First-principles data

1. c-In2O3, W at the In position (W_In), C2-symmetric In site, charge +3: HSE distance from W to O (the 2 nearest O) 1.86 Å, stretching force constant between W and O (the 2 nearest O) 17.2 eV/Å², distance from W to O (the 3rd to 4th nearest O) 1.88 Å, stretching force constant between W and O (the 3rd to 4th nearest O) 16.4 eV/Å², distance from W to O (the 5th to 6th nearest O) 2.11 Å, stretching force constant between W and O (the 5th to 6th nearest O) 1.8 eV/Å²